DFT results

r²SCAN run on monoclinic Sr₂LaRuO₆ in P2₁/c finished: maximum local spin magnetic moment μ_spin within a sphere = 1.63 Bohr magnetons, splitting between spin-up and spin-down bands averaged over the top 1 eV of filled states = 0.020 eV, average spin splitting in the lowest 1 eV of unoccupied states = 0.012 eV, energy difference E_non-AM − EAM between the most stable non-altermagnetic and altermagnetic orders = 0.0 meV per magnetic atom
r2SCAN + SOC run on cubic CaNi₄Ag in F-43m finished: spin contribution to the magnetization = 0.26 T
r2SCAN+rVV10 run on cubic LiIn₃Cl₆ in Fm-3m finished: formation energy = -1.4 eV per atom
r2SCAN + SOC run on rhombohedral NaSbTe₂ in R-3m finished: valence-band spin splitting = 0.00 meV, valence-band spin-splitting constant = 0.00 eV Å, conduction-electron spin splitting = 0.00 meV, SOC-induced spin-splitting parameter α (conduction band) = 0.00 eV Å